DFT results

At the r²SCAN+rVV10 level, antipolar orthorhombic (Pbca) Hf0.5Zr0.5O2 with S on 1.56% of the anion sites (stress-free, one quasi-random Hf16Zr16O63S cell) shows a mean qB(Hf) of 2.72 e, a mean qB(Zr) of 2.69 e, a mean qB(O) of -1.35 e and a mean qB(S) of -1.14 e.
According to r²SCAN+rVV10, Se-for-anion substituted Pca21 HfO₂, 3.12% of the anion sites (supercell of Hf₃₂O₆₂Se₂, σij = 0 for all components) has a mean qB(Hf) of 2.71 e, a mean qB(O) of -1.36 e and a mean qB(Se) of -1.05 e.